crystal & symmetry & case & functional & result \\
\hline
ScInCu₂O₄ & P3̄m1, No. 164 & (112̄0) slab, 8.1 Å slab & LDA & electron affinity 4.14 eV \\
ordered Ge₀.₁₂₅Si₀.₈₇₅ & Cm, No. 8 & - & GFN1-xTB (tight binding) & calculated band gap 0.34 eV \\
TiMo3N2 & Imm2 & (010) surface, 8.4 Å film & MACE-MPA-0 (machine-learned potential) & surface energy 2.00 J/m2 \\
W₃TaGeSi₇ & Cm, No. 8 & neutral W monovacancy (VW) (site 2 of 3), supercell of 36 atoms & LDA & density of states within about 0.4 eV of the Fermi level 0.234 states/eV per atom \\
gallium(III) selenide & - & (010) thin film, thickness ≈ 12 Å & PBEsol & electron affinity 4.13 eV \\
Al5P2As2Sb & Imm2 & (010) surface, 8.1 Å film & r2SCAN & ionization energy 5.10 eV \\
ordered SnS₀.₅Se₁.₅ & P2₁/m, No. 11 & two-dimensional (2D) nanosheet, 2 ML & PBE0@PBE & calculated band gap 2.14 eV \\
ReWSe₄ & Cm, No. 8 & two-dimensional (2D) nanosheet, 1 layer thick & optB88-vdW & cleavage energy 0.41 J/m2 \\